Calculated properties

With DFT-r2SCAN, we obtain for K8Fe3S8 (space group C2) a volumetric mass density of 2.33 g/cm3, an energy above the lowest-energy combination of other phases of 16 meV/atom and a cohesion energy of 3.51 eV per atom.